Simulation summary

V_O with added S near the a-SiO2/a-InGaZnO4 interface (model 2), 0.5 Å from interface 1 on the amorphous InGaZnO4 side
functional: HISS
remark: one site in one model; includes a wider rearrangement of the stack; the same calculation in HSE06 missed its lab check
ε(+2/0) − E_VBM, a-InGaZnO4: 1.85 eV

an O vacancy with added NH near the interface of amorphous Al2O3 on amorphous InGaZnO4, 2.0 Å into the amorphous Al2O3 from interface 1
functional: HISS
remark: one site in one model; includes a wider rearrangement of the stack; the same calculation in HSE06 missed its lab check
ε(+3/+2) − E_VBM, a-InGaZnO4: 1.80 eV
ε(+2/0) − E_VBM, a-InGaZnO4: 2.23 eV